Computed values

Eu2MgGa3 (Cm) by HSE → computed Eg 0.0 eV
La4TaN5 (I4) by HSE → computed Eg 0.0 eV
Ir2S7 (Pmmn) by HSE → computed Eg 2.0 eV
Ca3LaP3 (R3c) by r2SCANh → computed Eg 1.5 eV
Bi2SnTe4 (R-3m) by HSE (remark: without spin-orbit coupling) → computed Eg 0.7 eV
CsHg4Ga5Se12 (P1) by HSE → computed Eg 1.8 eV
CdBe4Te5 (I-4) by HSE → computed Eg 2.9 eV
W(N3)6 (P-3) by evGW0 → computed Eg 3.9 eV
Ca4RhZr3V8O32 (I-42m) by r²SCAN → computed Eg 0.5 eV
InAsTe3 (R3m) by HSE → computed Eg 1.0 eV
La2GaN (Cmcm) by HSE → computed Eg 0.0 eV
NaLiTe (Pnma) by r2SCAN+rVV10 → computed Eg 3.1 eV
La5AgTe4 (I4/m) by HSE → computed Eg 0.0 eV
Bi8Ge7MoTe20 (Cm) by HSE → computed Eg 0.0 eV
RuNb7Si8O32 (I-42m) by HSE → computed Eg 0.0 eV
Lu17PdAl6O36 (P1) by HSE → computed Eg 2.5 eV
Sr5Bi2O2 (Ima2) by HSE → computed Eg 1.6 eV
niningerite (MgS) by HSE → computed Eg 3.8 eV
InSbSe (Pm) by HSE → computed Eg 1.2 eV
InSe2 (C2/m) by HSE → computed Eg 0.9 eV
Li2Ba2HfS5 (C2/m) by DD-r2SCANH with spin-orbit coupling → computed Eg 2.6 eV
Bi2NiO6 (P4_2/mnm) by HSE → computed Eg 0.8 eV
Ba2MgO3 (C2/c) by DD-r2SCANH with spin-orbit coupling → computed Eg 6.2 eV
Co-åkermanite (Ca2CoSi2O7) by HSE → computed Eg 4.4 eV
CdIn2Se2S2 (F-43m) by r²SCAN → computed Eg 1.1 eV; vs expt.: CdIn2Se2S2 (phase not stated): band gap = 1.95 eV (298 K)
HfZr5N5 (C2/m) by GGA-PBEsol → computed Eg 0.0 eV
Hf(CN2)2 (Pbcn) by HSE → computed Eg 3.8 eV
ordered Ba0.4375Sr0.5Ca0.0625O2 (P1) by r2SCAN0 → computed Eg 6.2 eV
BaCaZnP2 (Cmc21) by r2SCAN+rVV10 → computed Eg 0.8 eV
In2GeSe4 (C2/m) by HSE → computed Eg 0.6 eV
ordered Mg0.125Zn0.875O (Cm) by HSEsol → computed Eg 2.8 eV
Ba(SCN)2 (C2/c) by evGW0 → computed Eg 6.9 eV